Calculated properties

Q: What does r2SCAN give for Ca5La3S8 [R-3m, no. 166]?
A: The formation energy per atom is -2.40 eV atom⁻¹.

Task: estimate the r²SCAN+U result for Mn2SbO2(PO4) [Pnma, no. 62].
Answer: formation energy per atom -2.16 eV atom⁻¹

Task: estimate the r2SCAN result for Ta2MnAl3 [R-3m, no. 166].
Answer: formation energy per atom -0.36 eV atom⁻¹

Q: What does r2SCAN give for CaIn3 [Pm-3m, no. 221]?
A: The formation energy per atom is -0.41 eV atom⁻¹.